Computed values

rev-vdW-DF2 gives the surface reaction BN(ads) → B(ads) + N(ads) on Al/Ir-terminated IrAl(110) a B-N distance in the transition state (breaking bond) of 2.19 Å, a magnitude of the transition state's imaginary frequency (rigid slab) of 306 cm-1, a net Bader charge on the adsorbate in the transition state of -1.33 e and a zero-point correction to the forward barrier of -0.06 eV.
rev-vdW-DF2 predicts that Me-amd* + BH* formation from BHN(C(CH3)(NCH3))(CH3)* on a (111)-oriented Ni surface (Me-amd: N,N'-dimethylacetamidinate) has a B-N distance in the transition state (breaking bond) of 2.20 Å, a magnitude of the transition state's imaginary frequency (rigid slab) of 145 cm-1, a net Bader charge on the adsorbate in the transition state of -0.23 e and a zero-point correction to the forward barrier of -0.06 eV.
rev-vdW-DF2 predicts that BN(CH3)2(ads) → N(CH3)2(ads) + B(ads) on the W(110) surface has a B-N distance in the transition state (breaking bond) of 2.34 Å, a magnitude of the transition state's imaginary frequency (rigid slab) of 245 cm-1, a net Bader charge on the adsorbate in the transition state of -0.91 e and a zero-point correction to the forward barrier of -0.07 eV.